DFT results

| formula | functional | remark | result |
|---|---|---|---|
| junction between GaAsSb (Sb content 81.25%) and Al0.0625Ga0.9375As0.5Sb0.5 on a (001) InP substrate | HSE06 with spin–orbit coupling | - | conduction band lineup (Al0.0625Ga0.9375As0.5Sb0.5 measured from GaAs0.1875Sb0.8125) -0.137 eV; valence band lineup (GaAs0.1875Sb0.8125 measured from Al0.0625Ga0.9375As0.5Sb0.5) 0.331 eV; theoretical band gap of GaAs0.1875Sb0.8125 0.630 eV; theoretical band gap of Al0.0625Ga0.9375As0.5Sb0.5 0.824 eV |
| junction between Ba0.5Pb0.5Hf0.75Sn0.25O3 and PbHfO3 on a (001) Ba0.5Pb0.5Hf0.75Sn0.25O3 substrate | a dielectric-dependent hybrid with spin–orbit coupling | this method failed a lab check: barrier for electrons | conduction band lineup (PbHfO3 measured from Ba0.5Pb0.5Hf0.75Sn0.25O3) -0.712 eV |